DFT results

Ba2MgGa7 [P-4m2], La substituting for Ba, 25% La by PBEsol+D3(BJ) (remark: doubtful) => density of states within about 0.4 eV of the Fermi level 0.328 states/eV per atom
hexagonal Hf6GaP2 [P-62m], (10-10) surface plane, 6.2 Å slab by HSE06 => theoretical band gap 0.00 eV
Ag2TeS2Se [Cmc21], (010) surface, 4.2 Å film by HISS => ionization potential 5.96 eV
orthorhombic GeO2 (germanium oxide) [Pnma], Ga-for-Ge substitution, 1-in-8 replacement by r²SCAN => net spin moment of the cell 0.999 μB, largest spin moment on one atom 0.253 μB
Mg2YCu9 [R-3m] by PET-OMat-S (machine-learned potential) => elastic constant C44 38.72 GPa, Poisson's ratio (Hill average) 0.325
monoclinic SnGe [Cm], neutral interstitial H, 36 atoms per supercell by HSE06 => density of states within about 0.4 eV of the Fermi level 0.131 states/eV per atom
hexagonal Mg3Ir2PdIn3 [P-62m] by PET-OMat-S (machine-learned potential) => elastic constant C44 43.81 GPa, Poisson's ratio (Hill average) 0.329, longitudinal speed of sound in a polycrystal 4.021 km/s, transverse speed of sound in a polycrystal 2.032 km/s, elastic Debye temperature 256.2 K
trigonal TaNb2WCo8 [P3m1], Hf-for-Nb substitution (next to 12 Co, 1 Nb and 3 W), 1-in-6 replacement by HISS => density of states within about 0.4 eV of the Fermi level 0.693 states/eV per atom